Calculated properties

Formula  Symmetry  System  Theory  Result
Co6 Hf1 Si6 Ta1 Ti1  Fmm2  -  DFT-r2SCAN  crystal density 8.111 g/cm3; ⟨dNN⟩ 2.322 angstrom; a-axis lattice constant 5.146 angstrom; unit-cell edge length b 9.581 angstrom; c 15.44 angstrom; mean distance d_avg of the 16 nearest atoms from the Ta site 2.908 angstrom
Au2 Cd1 La1 Zn2  P-3m1  -  DFT-HSE06  N(E) within ~0.2 eV of EF 0.437 states/eV per atom
Pb1 S2 Zn1  P3m1  external pressure of 2 GPa  DFT-r2SCAN  a-axis lattice constant 3.850 angstrom; c 7.805 angstrom; crystal density 5.582 g/cm3; ⟨dNN⟩ 2.432 angstrom; mean distance d_avg of the 4 nearest atoms from the Zn site 2.335 angstrom
C₃₀H₁₆N₉  P-1  -  HSE06+D3(BJ)  maximum local spin moment 0.087 Bohr magnetons